harmonic transition-state theory on optB88-vdW//rev-vdW-DF2 gives splitting of Mo(CO)(NO)* into co-products Mo(NO)* and CO* on the (321) face of molybdenum (remark: the same calculation in rev-vdW-DF2 missed its lab check on barriers; a ligand is bound by another atom than usual; a lower path, on which other bonds change too, may exist) a log10(k_rev/s⁻¹) at 300 °C, per site at unit coverages of 8.6.